Calculated properties

We ran r2SCAN+SOC on the (11-20) face of InGa3BP5 (R3m, rhombohedral) (5.7-Å-thick slab) (remark: doubtful: it includes the strain energy of another functional's geometry) and found that its surface energy is 0.7 J/m2. We ran GAM on a Bi atom occupying a Te lattice site (Bi_Te) (4-fold site) in K6InTe4Cl (P63mc, hexagonal) (1/16 substitution) and found that its calculated widest gap near the Fermi level is 1.307 eV and its calculated gap between filled and empty levels is 0.000 eV. We ran SevenNet-0+D3(BJ) (machine-learned potential) on Sc2BiSbSe6 (Cm, monoclinic) and found that its formation energy is -1.0 eV/atom. We ran r2SCAN+SOC on I substituting for Se (4-fold site) in BaScCuSe3 (Cmcm) (1 in 18) (remark: doubtful: it includes the strain energy of another functional's geometry) and found that its substitution energy is 1.8 eV. When ordered SbSe0.5S1.5 (Cm, monoclinic) is calculated with PET-OMat-S+D3(BJ) (machine-learned potential), the bulk modulus is 35 GPa. We ran N12 on YMoN3 (C2/c, monoclinic) (remark: doubtful: it includes the strain energy of another functional's geometry) and found that its formation energy is -0.8 eV/atom. When the (110) face of Rb2CdZn2O4 (C2/m, monoclinic) (9.8-Å-thick slab) is calculated with r²SCAN, the electron affinity is 2.1 eV. We ran HISS on the neutral Mo vacancy (V_Mo) (next to 3 N) in Ti2Mo6CN3 (C2, monoclinic) (36-atom supercell) and found that its density of states within about 0.4 eV of the Fermi level is 0.351 states/eV per atom. When Ta substituting for V in MoVSe2Te2 (P3m1) (1 in 4) is calculated with r²SCAN, the density of states within about 0.4 eV of the Fermi level is 0.186 states/eV per atom, the spin polarisation near the Fermi level is -5.74 %, the net spin moment of the cell is 3.864 μB and the largest spin moment on one atom is 1.287 μB. We ran LDA on the (10-10) surface of Ta2Ni3Al (P63/mmc) (12.6 Å film) and found that its calculated band gap is 0.0 eV. We ran mBEEF on the (110) face of TiTe4 (P4/mcc, tetragonal) (13.7-Å-thick slab) and found that its density of states within about 0.2 eV of the Fermi level is 0.262 states/eV per atom. When Y2Ni6AlTl3 (C2/m, monoclinic) is calculated with PBEsol, the formation energy is -0.2 eV/atom.